B2GP-PLYP-D3(BJ)//ωB97X-D3(BJ) gives the gas-phase ion-pair process e⁻ + RuO2(OH)2 → RuO2(OH)⁺ + OH⁻ + e⁻ (remark: not checked against measurements) a 0 K thermochemical limit for the reaction of 10.82 eV.
ωB97M-V//ωB97X-D3(BJ) gives dissociative electron ionisation of an isolated RuI2(CO)2 molecule into RuI(CO)2⁺, atomic iodine and 2 outgoing electrons (remark: not checked against measurements) a 0 K thermochemical limit for the reaction of 10.25 eV.
B2GP-PLYP-D3(BJ)//ωB97X-D3(BJ) gives the gas-phase dissociative electron attachment e⁻ + SiEtCl2 → SiCl2⁻ + C2H5 (remark: not checked against measurements) a 0 K thermochemical limit for the reaction of 0.74 eV.
B2GP-PLYP-D3(BJ)//ωB97X-D3(BJ) gives dissociative electron ionisation of an isolated SnH3I molecule into SnH3⁺, atomic iodine and 2 outgoing electrons (remark: not checked against measurements) a 0 K thermochemical limit for the reaction of 10.36 eV.
r2SCAN-D4//ωB97X-D3(BJ) gives the gas-phase dissociative ionization e⁻ + HfCpH → HfCp⁺ + H + 2 e⁻ (remark: not checked against measurements; a ground state's spin is unsure; a structure keeps a stray imaginary mode) a 0 K thermochemical limit for the reaction of 9.00 eV.
CCSD(T)//ωB97X-D3(BJ) predicts that the gas-phase dissociative electron attachment e⁻ + SiMe2(iPr) → SiMe(iPr)⁻ + CH3 (remark: not checked against measurements) has a 0 K thermochemical limit for the reaction of 2.08 eV.
B2GP-PLYP-D3(BJ)//ωB97X-D3(BJ) predicts that the reaction BOBr(g) + e⁻ → BBr(g) + O⁻(g) (remark: not checked against measurements) has a 0 K thermochemical limit for the reaction of 7.01 eV.
CCSD(T)//ωB97X-D3(BJ) predicts that the gas-phase dissociative electron attachment e⁻ + Cu(NH3) → Cu⁻ + NH3 (remark: not checked against measurements) has a 0 K thermochemical limit for the reaction of -0.66 eV.
ωB97M-V//ωB97X-D3(BJ) gives the gas-phase dissociative ionization e⁻ + HfCl3(OSiMe3) → HfCl2(OSiMe3) + Cl⁺ + 2 e⁻ (remark: not checked against measurements) a 0 K thermochemical limit for the reaction of 18.32 eV.
r2SCAN-D4//ωB97X-D3(BJ) predicts that the gas-phase dissociative ionization e⁻ + CoCl2(SMe2) → CoCl(SMe2) + Cl⁺ + 2 e⁻ (remark: not checked against measurements) has a 0 K thermochemical limit for the reaction of 16.66 eV.
PBE0-D3(BJ)//ωB97X-D3(BJ) gives the gas-phase dissociative electron attachment e⁻ + Zr(iPr)Cl3 → ZrCl3 + iPr⁻ (remark: not checked against measurements) a 0 K thermochemical limit for the reaction of 3.00 eV.
PBE0-D3(BJ)//ωB97X-D3(BJ) predicts that the gas-phase ion-pair formation e⁻ + GaMe2(OMe) → GaMe(OMe)⁺ + CH3⁻ + e⁻ (remark: not checked against measurements) has a 0 K thermochemical limit for the reaction of 9.75 eV.
r2SCAN-D4//ωB97X-D3(BJ) gives the gas-phase ion-pair formation e⁻ + AlMe2(Me-amd) → AlMe(Me-amd)⁺ + CH3⁻ + e⁻ (Me-amd: N,N'-dimethylacetamidinato) (remark: not checked against measurements) a 0 K thermochemical limit for the reaction of 8.54 eV.
r2SCAN-D4//ωB97X-D3(BJ) gives the gas-phase dissociative electron attachment e⁻ + SiMe3(NMe2) → SiMe3 + NMe2⁻ (remark: not checked against measurements) a 0 K thermochemical limit for the reaction of 3.30 eV.
ωB97M-V//ωB97X-D3(BJ) gives the gas-phase dissociative electron attachment e⁻ + TeMe2 → TeMe + CH3⁻ (remark: not checked against measurements) a 0 K thermochemical limit for the reaction of 2.13 eV.
r2SCAN-D4//ωB97X-D3(BJ) predicts that the gas-phase dissociative ionization e⁻ + RuCpMe(CO)2 → RuCp(CO)2⁺ + CH3 + 2 e⁻ (remark: not checked against measurements) has a 0 K thermochemical limit for the reaction of 9.22 eV.
B2GP-PLYP-D3(BJ)//ωB97X-D3(BJ) gives the gas-phase ion-pair formation e⁻ + Ir(Me-amd)(cod) → Ir(Me-amd)⁻ (rearranged) + cod⁺ + e⁻ (Me-amd: N,N'-dimethylacetamidinato, cod: 1,5-cyclooctadiene) (remark: not checked against measurements; includes a large, rough spin-orbit shift; spin-contaminated) a 0 K thermochemical limit for the reaction of 13.20 eV.
PBE0-D3(BJ)//ωB97X-D3(BJ) predicts that the gas-phase dissociative electron attachment e⁻ + As(SiMe3)Cl2 → As(SiMe3)Cl + Cl⁻ (remark: not checked against measurements) has a 0 K thermochemical limit for the reaction of -0.27 eV.
ωB97M-V//ωB97X-D3(BJ) gives the gas-phase dissociative electron attachment e⁻ + Me2NNH2 → CH3N(CH2)NH2 + H⁻ (parent molecule: 1,1-dimethylhydrazine) (remark: not checked against measurements) a 0 K thermochemical limit for the reaction of 3.14 eV.
ωB97M-V//ωB97X-D3(BJ) predicts that dissociative electron ionisation of an isolated HfI4 molecule into HfI3⁺, atomic iodine and 2 outgoing electrons (remark: not checked against measurements) has a 0 K thermochemical limit for the reaction of 10.97 eV.
ωB97M-V//ωB97X-D3(BJ) predicts that the gas-phase dissociative electron attachment e⁻ + CF2=CFCH=CH2 → CH2CCFCF2 + H⁻ (parent molecule: 1,1,2-trifluoro-1,3-butadiene) (remark: not checked against measurements) has a 0 K thermochemical limit for the reaction of 3.69 eV.
B2GP-PLYP-D3(BJ)//ωB97X-D3(BJ) gives electron-attachment-induced dissociation of gaseous HfCl4(py) into HfCl3(py) and a free Cl⁻ ion (py: pyridine) (remark: not checked against measurements) a 0 K thermochemical limit for the reaction of 1.36 eV.
PBE0-D3(BJ)//ωB97X-D3(BJ) gives the gas-phase dissociative ionization e⁻ + CuCp(OH) → Cu(OH) + Cp⁺ + 2 e⁻ (remark: not checked against measurements; the double hybrid and the other functionals disagree) a 0 K thermochemical limit for the reaction of 10.44 eV.
B2GP-PLYP-D3(BJ)//ωB97X-D3(BJ) gives the gas-phase ion-pair formation e⁻ + HfCl3(Me-amd) → HfCl3⁺ + Me-amd⁻ + e⁻ (Me-amd: N,N'-dimethylacetamidinato) (remark: not checked against measurements) a 0 K thermochemical limit for the reaction of 11.42 eV.
ωB97M-V//ωB97X-D3(BJ) gives the gas-phase dissociative electron attachment e⁻ + Co(EtCp)2 → Co(EtCp) + EtCp⁻ (remark: not checked against measurements) a 0 K thermochemical limit for the reaction of 1.98 eV.
B2GP-PLYP-D3(BJ)//ωB97X-D3(BJ) predicts that neutral loss of CO on electron ionization of gaseous RuBr2(CO) (products: RuBr2⁺ + CO + 2 e⁻) (remark: not checked against measurements; a ground state's spin is unsure) has a 0 K thermochemical limit for the reaction of 10.72 eV.
PBE0-D3(BJ)//ωB97X-D3(BJ) predicts that the gas-phase ion-pair formation e⁻ + AlCl(NEt2) → AlCl⁻ + NEt2⁺ (rearranged) + e⁻ (remark: not checked against measurements) has a 0 K thermochemical limit for the reaction of 6.78 eV.
B2GP-PLYP-D3(BJ)//ωB97X-D3(BJ) gives the gas-phase ion-pair formation e⁻ + RhCp(CO)(PH3) → Rh(CO)(PH3)⁺ + Cp⁻ + e⁻ (remark: not checked against measurements; a ground state's spin is unsure) a 0 K thermochemical limit for the reaction of 9.17 eV.
PBE0-D3(BJ)//ωB97X-D3(BJ) gives the GaO⁻ + O dissociation channel of electron attachment to an isolated GaO2 molecule (remark: not checked against measurements) a 0 K thermochemical limit for the reaction of 0.63 eV.
PBE0-D3(BJ)//ωB97X-D3(BJ) gives the gas-phase dissociative ionization e⁻ + GaMe2(GeH3) → GaMe2⁺ + GeH3 + 2 e⁻ (remark: not checked against measurements) a 0 K thermochemical limit for the reaction of 8.76 eV.
r2SCAN-D4//ωB97X-D3(BJ) predicts that neutral loss of OH on electron ionization of gaseous CrO2(OH)2 (products: CrO2(OH)⁺ + OH + 2 e⁻) (remark: not checked against measurements) has a 0 K thermochemical limit for the reaction of 13.78 eV.
PBE0-D3(BJ)//ωB97X-D3(BJ) gives dissociative electron ionisation of an isolated POI molecule into PI⁺, atomic oxygen and 2 outgoing electrons (remark: not checked against measurements) a 0 K thermochemical limit for the reaction of 14.75 eV.